HSE06 hybrid DFT predicts that the H-terminated Ge dangling bond (Ge2O≡Ge-H) near the SiO2/Ge(001) interface (Ge side of interface 1, d = 0.6 Å) (remark: one site in one model; a lower structure may be missing; not checked against measurements) has a defect passivation energy with chemical potentials set by H2 molecules (Fermi energy at Ge midgap, negative if exothermic) of -0.57 eV.
scalar-relativistic LDA gives the helium–vanadium neutral-atom pair in isolation (pair energy minus the sum of the isolated-atom energies, lowest state found) (remark: not checked against measurements) an interatomic potential at 0.25 Å of 727.3 eV, an interatomic potential at 0.3 Å of 487.1 eV, an interatomic potential at 0.35 Å of 334.7 eV, an interatomic potential at 0.4 Å of 235.9 eV, an interatomic potential at 0.45 Å of 170.6 eV and an interatomic potential at 0.5 Å of 126.5 eV.
ωB97X-D3(BJ) (ωB97X-V for some structures) gives the gas-phase ligand exchange RuCl4 + SiH3N(CH3)2 → Ru(N(CH3)2)Cl3 + SiH3Cl (remark: a ground state's spin is unsure) an entropy of the singlet transition state relative to the separated reactants at 298 K and 1 bar of -202.1 J/(mol K) and a ZPE(TS) − ΣZPE(isolated reactants) for the singlet path of 8.5 kJ/mol.
ωB97M-V//ωB97X-D3(BJ) predicts that gaseous BHEt (name: ethylhydridoboron) (remark: not checked against measurements; a ground state's spin is unsure) has an AEA of 0.19 eV and a VDE (anion) of 0.44 eV.
r²SCAN+rVV10 predicts that a cluster of 4 iridium atoms on a silanized, (101)-oriented α-cristobalite SiO2 substrate with 2.4 trimethylsilyloxy and 2.4 OH groups per square nanometre (non-reacted adsorption configuration) (remark: this method missed its lab check; may include a change of the surface itself; an atom lies within the surface; rests on an intact structure that is metastable against reacting with the surface; the flat form isn't level) has an energy of the heaped or upright form less the flat-lying form of 0.36 eV.
harmonic transition-state theory on rev-vdW-DF2 gives loss of one F atom from adsorbed SiClF to the surface, forming SiCl* and F*, on Si-terminated WSi2(112) in the tetragonal phase (remark: this method missed its lab check on barriers) a log10(kf/s⁻¹) at 200 °C of 5.0, a log10(kf/s⁻¹) at 300 °C of 6.4, a log10(kf/s⁻¹) at 400 °C of 7.3 and a log10(k_rev/s⁻¹) at 300 °C, per site at unit coverages of 4.3.
harmonic transition-state theory on optB88-vdW//rev-vdW-DF2 predicts that *MoO2F → *MoOF + *O over Mo(110) (remark: the same calculation in rev-vdW-DF2 missed its lab check on barriers) has a log10(kf/s⁻¹) at 200 °C of 10.3, a log10(kf/s⁻¹) at 300 °C of 10.7, a log10(kf/s⁻¹) at 400 °C of 11.0 and a log10(k_rev/s⁻¹) at 300 °C, per site at unit coverages of 7.0.
r²SCAN-D4/SMD//B3LYP-D4 gives the aqueous-phase attack of the OH⁻ ion that cleaves the Si–N bond of Si(NH2)2F-NHSiH3 (a cluster representing silicon nitride) (2 additional explicit H₂O, etchant at 1 mol L⁻¹, alternative pathway (associative) rather than the lowest found) (remark: this method missed its lab check; ωB97M-V's Si-N barriers are far below those from measured etch rates) a ΔG‡ at 25 °C (maximum rise in G from the reactants or any prior minimum) of 46.5 kJ/mol.